strontium aluminate (space group P21) / r2SCAN / self-trapping energy EST of a hole 1.03 eV / self-trapped hole (STH) level above Ev 2.46 eV
Cu2ZnSiO4 (space group C2/c) / the study of doping limits (r2SCAN, against HSE06's band edges) / p-type Fermi level limit above Ev -0.37 eV / CBM energy minus n-type Fermi-level pinning energy 1.35 eV
PdPtBe2 (space group Fm-3m), (100) surface / PBE / specific surface energy 1.7 J/m²
ZnBa3ON2 (space group P4/mmm) / r2SCAN+rVV10 / total magnetic moment per atom 0.0 μ_B/atom
H3CO–Si(O)(O)–Si–PH2 dimers at −1.5% strain / Quantum ESPRESSO (PBE, equivalent core) / ΔBE(Si 2p, left atom) 3.11 eV / ΔEB(Si 2p) of the right atom 0.45 eV
SnCuSc (space group Pnma) / PBEsol / calculated band-gap energy 0.0 eV
layer of sphalerite-structure B2AsP 20 micrometres thick containing 4 × 10¹⁵ dopants per cubic centimetre / PBEsol / mixing energy relative to the binary end members 15.0 meV per atom
Zr4Te3 (space group C2/m) / r2SCAN / total magnetic moment per atom 0.0 μ_B/atom
scandium oxychloride (space group Pmmn) / r2SCAN+rVV10 / self-trapping energy EST of a hole 0.59 eV / self-trapped hole (STH) level above Ev 1.61 eV
SrPtAl (space group Pnma), (001) surface / r2SCAN / specific surface energy 0.8 J/m²
Ti5AlSb2 (space group I4/mcm) / r2SCAN / total magnetic moment per atom 0.0 μ_B/atom
PdAcGe (space group P-6m2) / r2SCAN / ΔEf -1.0 eV per atom
RuLiGe (space group R-3m) / r2SCAN (remark: the magnetic order is undecided) / total magnetic moment per atom 0.0 μ_B/atom
Si, doped with 10^18.7 cm⁻³ B, grown at 450 °C / VASP (PBEsol with hybrid band edges) / decimal logarithm of the hole number density per cubic centimetre 18.70 / acceptor transition level relative to the VBM 0.0274 eV / supersaturation Δμ 0.320 eV
Ir3AcB2 (space group P6/mmm), hydrogen interstitial defect / r2SCAN / E_bind (single H interstitial) -0.59 eV / change in cell volume induced by one extra hydrogen atom 4.1 Å3 / change in the cell's net magnetic moment due to a single hydrogen interstitial 0.00 μB
Al3InAs2Sb2 on +0%-strained GaIn3As4 (cation first) / VASP (LAK) (remark: positive if it keeps its carrier in the second material) / offset between the valence band maxima -0.158 eV / conduction band discontinuity 0.607 eV
Zn2Ca (space group Imma) / r2SCAN / D_calc 4.58 g/cm³ / energy relative to competing phases -36 meV per atom / energy of cohesion 2.00 eV per atom / D(EF) 0.45 per eV per atom
RbLiMgO2 (space group I-4m2), interstitial H / the study of a defect in DD-RSH-CAM (on r2SCAN's structures) / Hi donor transition level below the CBM, calculated with DD-RSH-CAM 1.56 eV / DD-RSH-CAM acceptor transition level of the defect relative to the valence band maximum 5.64 eV / distance of the deepest charge transition level from the closer band edge, calculated with DD-RSH-CAM 1.56 eV
HfO2: polar orthorhombic HfO2 with 1 La and 1 Zr added, and 2 Hf and 1 O removed, in charge state −2, structure 47eea9 / our DFT code (PBEsol) / energy relative to the starting structure -0.47 eV
PtCs2I4 (space group P4/mmm) / the study of doping limits (r2SCAN+rVV10, against HSE06's band edges) / p-type Fermi level limit above Ev 0.47 eV / CBM energy minus n-type Fermi-level pinning energy 0.98 eV / doping limit (lesser of n-type and p-type) 0.47 eV
huttonite (thorium orthosilicate) / r2SCAN+rVV10 / ΔEf -3.7 eV per atom [observed: formation enthalpy = -2110.8 kJ/mol (huttonite, 298.15 K)]
chalcopyrite copper gallium telluride (space group I-42d) / HSE06 / calculated band-gap energy 1.4 eV [observed: band gap = 1.24 eV (300 K, p-type)]
Tl3SbO4 (space group P2/c) / HSE06 / calculated band-gap energy 1.5 eV
aluminum antimonate (space group P21212) / r2SCAN+rVV10 / D_calc 5.89 g/cm³ / energy of cohesion 5.34 eV per atom